Calculated properties

At the rev-vdW-DF2 level, Zr(N(CH3)2)Cp adsorbed on Al-terminated D023-ZrAl3(110) shows a closest Zr(ads)–Al(surf) contact of 2.85 Å, a closest N(ads)–Al(surf) contact of 1.97 Å, an adsorbate Zr–N bond length of 2.30 Å, an adsorbate C–N bond length of 1.47 Å, a longest zirconium-carbon bond length in the adsorbate of 2.56 Å and a longest C–C bond in the adsorbed species of 1.43 Å.